Crystal	Space group	Case	Functional	Result
α-Sr₂VO₄(100) slab	I4/mmm	film thickness 9.4 Å	vdW-DF	density of states within about 0.2 eV of the Fermi energy 0.221 states/eV per atom; electron spin polarization in an energy window around E_F 86.91 %; max. atomic spin moment m_s 1.149 μB
LaRu₂Si₂N	I4/mmm	-	r²SCAN+SOC	density of states within about 0.2 eV of the Fermi energy 0.239 states/eV per atom